DFT results

[r2SCAN] BaAg2SnS4 in I222, orthorhombic, (011) facet, half a layer of Ba termination above S: specific surface energy = 0.41 J m⁻²
[r2SCAN] L12 ZrIr3 in Pm-3m, (100) surface, ending in half a plane of Ir over ZrIr: specific surface energy = 3.00 J m⁻²
[r2SCAN] BaMoO4 in I41/amd, tetragonal, (100) facet, O termination above BaMoO2: specific surface energy = 0.29 J m⁻²
[r2SCAN+rVV10] Ba7Bi3O2 in I4/mmm, tetragonal, (103) facet, half a layer of Bi termination above Ba: specific surface energy = 0.57 J m⁻²
[r2SCAN+rVV10] CaY2Se2S2 in P2/m, monoclinic, (111) facet, S termination above CaY2Se2: specific surface energy = 0.59 J m⁻²
[r2SCAN] CoGa2Al in Cmcm, orthorhombic, (010) facet, Al termination above 2 Ga: specific surface energy = 1.28 J m⁻²
[r2SCAN+rVV10] orthorhombic SiP2 in Pnma, orthorhombic, (001) facet, P termination above 2 P: specific surface energy = 0.17 J m⁻²
[r2SCAN+rVV10] YMgInTe3 in Cmcm, orthorhombic, (011) facet, Mg termination above Te: specific surface energy = 0.43 J m⁻²